First-principles data

crystal, case, method, remark, result
single gas-phase pair of neutral Mg and Hg atoms, "head-on impact, CM-frame energies, lowest electronic state obtained", scalar-relativistic LDA, not checked against measurements, distance of closest approach (at 1 eV) 2.191 Å; distance of closest approach (at 3 eV) 1.943 Å; distance of closest approach (at 10 eV) 1.628 Å; distance of closest approach (at 30 eV) 1.340 Å; distance of closest approach (at 100 eV) 1.048 Å; distance of closest approach (at 300 eV) 0.796 Å
single gas-phase pair of neutral K and Nb atoms, "head-on impact, CM-frame energies, lowest electronic state obtained", scalar-relativistic MP2, not checked against measurements, distance of closest approach (at 10 eV) 1.641 Å; distance of closest approach (at 30 eV) 1.364 Å; distance of closest approach (at 100 eV) 1.061 Å; distance of closest approach (at 300 eV) 0.812 Å; distance of closest approach (at 1000 eV) 0.561 Å; distance of closest approach (at 3000 eV) 0.384 Å
single gas-phase pair of neutral H and S atoms, "head-on impact, CM-frame energies, lowest electronic state obtained", scalar-relativistic LDA, not checked against measurements, distance of closest approach (at 1 eV) 0.926 Å; distance of closest approach (at 3 eV) 0.878 Å; distance of closest approach (at 10 eV) 0.769 Å; distance of closest approach (at 30 eV) 0.615 Å; distance of closest approach (at 100 eV) 0.4092 Å; distance of closest approach (at 300 eV) 0.2357 Å
single gas-phase pair of neutral B and Ca atoms, "head-on impact, CM-frame energies, lowest electronic state obtained", scalar-relativistic MP2, not checked against measurements, distance of closest approach (at 1 eV) 1.859 Å; distance of closest approach (at 3 eV) 1.644 Å; distance of closest approach (at 10 eV) 1.257 Å; distance of closest approach (at 30 eV) 0.976 Å; distance of closest approach (at 100 eV) 0.726 Å; distance of closest approach (at 300 eV) 0.4943 Å